First-principles data

Formula & Symmetry & Method & Lowest zone-centre optic mode frequency (negative when imaginary) [cm-1] \\
\hline
Ga2Al2AsP3 & P3m1, trigonal & r2SCAN meta-GGA & 62.54 \\